Calculated properties

According to optB88-vdW//rev-vdW-DF2, the reaction Ru(tmm)* → Ru(CH2C(CH)CH2)* + H* on Ru(0001) precovered with 11.8 O per nm² (1.02 nm² cell, tmm: trimethylenemethane) (remark: the same calculation in rev-vdW-DF2 missed its lab check on clean surfaces' barriers; the layer rearranges into a higher form than its reference, and a lower one may exist; it binds differently on the clean surface) has a ΔE_TS relative to the clean surface (gas-phase reference for both) of 2.41 eV.
According to rev-vdW-DF2, the reaction H2* → 2 H* on Mo(321) precovered with 10.8 F per nm² (1.11 nm² cell) (remark: this method missed its lab check on clean surfaces' barriers; it binds differently on the clean surface) has a ΔE_TS relative to the clean surface (gas-phase reference for both) of 0.75 eV.
At the optB88-vdW//rev-vdW-DF2 level, the surface reaction *HCl → *Cl + *H on the Rh(111) surface already carrying 7.0 chlorine atoms per nm² (1.01 nm² cell) (remark: the same calculation in rev-vdW-DF2 missed its lab check on clean surfaces' barriers; it binds differently on the clean surface; the clean surface's value is doubtful) shows a ΔE_TS relative to the clean surface (gas-phase reference for both) of 0.50 eV.
According to r²SCAN+rVV10//rev-vdW-DF2, CH3CCHCCH3* dissociation to CH3CCHCCH2* + H* over O-precovered (10.9 nm⁻²), Al-terminated θ-CuAl2(001) (1.46 nm² cell) (remark: the same calculation in rev-vdW-DF2 missed its lab check on clean surfaces' barriers; the layer has a lower arrangement that the search missed; the barrier may be too high, as the path starts above the reactants' lowest state; the surface itself rearranges; the layer rearranges into a higher form than its reference, and a lower one may exist; may include a further rebuilding of the surface) has a ΔE_TS relative to the clean surface (gas-phase reference for both) of 1.17 eV.